Calculated properties

TiTa$_3$Mo (Cm)
functional: r2SCAN
reflectance (450 nm): 51 %
reflectance (550 nm): 51 %
reflectance (633 nm): 55 %
reflectance (650 nm): 56 %

Ti$_4$ZnGaN$_2$ (P$\bar{6}$m2)
functional: r2SCAN
electrons per atom (filled shells, Ga 4p): 2.3
band centre from the Fermi level (filled shells, Ga 4p): -2.96 eV
electrons per atom (filled shells, N 2p): 4.1
band centre from the Fermi level (filled shells, N 2p): -5.58 eV

PuCe₂N₂Te₂ (C2/m, No. 12)
functional: r2SCAN
states at Fermi level with spin-orbit coupling: 0.56 per eV per atom

Fe$_2$Sb$_3$ (R$\bar{3}$c)
functional: r2SCAN
net moment: 0.00 μB per atom

gillespite-type SrCrSi$_4$O$_{10}$
functional: r²SCAN+U
mean spins with what they induce (Cr): 4 μB

BaSi(PO$_4$)$_2$ (R$\bar{3}$m)
functional: HSE06
calculated least direct gap: 6.50 eV
calculated band gap with spin-orbit coupling: 6.49 eV

Ba$_2$SnS$_4$ (Ama2)
functional: r²SCAN+rVV10
mean Bader basin volume (Ba): 27.5 Å³
mean Bader basin volume (Sn): 18.0 Å³
mean Bader basin volume (S): 33.8 Å³

HfNb$_2$AlC$_2$ (P6$_3$/mmc)
functional: r2SCAN
nearest neighbours (Nb–C): 2.18 Å
nearest neighbours (Hf–C): 2.30 Å
nearest neighbours (Nb–Al): 2.87 Å

RbTlGe$_2$F$_6$ (C2/c)
functional: r2SCAN
nearest neighbours (Ge–F): 1.82 Å
nearest neighbours (Tl–F): 2.56 Å
nearest neighbours (Rb–F): 2.78 Å

Sc$_2$Ni$_6$Ga (C2/m)
functional: r2SCAN
nearest neighbours (Ni–Ga): 2.31 Å
nearest neighbours (Ni–Ni): 2.37 Å
nearest neighbours (Sc–Ni): 2.66 Å

Ba$_2$MnZn$_2$As$_2$O$_2$ (I4/mmm)
functional: r2SCAN
net moment: 0.00 μB per atom

TaV$_5$Ga$_6$ (P2/m)
functional: r2SCAN
mean Bader basin volume (Ta): 16.6 Å³
mean Bader basin volume (V): 12.0 Å³
mean Bader basin volume (Ga): 16.6 Å³